Computed values

crystal & symmetry & system & method & remark & highest zone-center phonon frequency [cm-1] \\
\hline
BaCaPd & P21/m & on the lattice of BaCaNi & PBEsol & without LO-TO splitting & 187 \\
Cd2Ge2AsP3 & C2 & +1% uniaxial strain along [100] & PET-OMat-S (machine-learned potential) & without LO-TO splitting & 349 \\
CoFeSrSi$_2$ & I-4m2, No. 119 & +0.75% biaxial strain in the (001) plane & PBEsol & without LO-TO splitting & 413 \\
Si3C & Imm2 & -3% biaxial strain in the (001) plane & PBEsol & without LO-TO splitting & 694 \\
Ba4BiSbO8 & Cmmm & - & PBEsol & without LO-TO splitting & 674 \\
Ga$_2$In$_5$Sb$_7$ & I-4m2, No. 119 & - & r2SCAN & without LO-TO splitting & 208 \\
TaTlF$_6$ & R-3m, No. 166 & - & SevenNet-l3i5 (machine-learned potential) & without LO-TO splitting & 657 \\
YRb$_3$Br$_6$ & R-3, No. 148 & - & PBEsol & without LO-TO splitting & 187 \\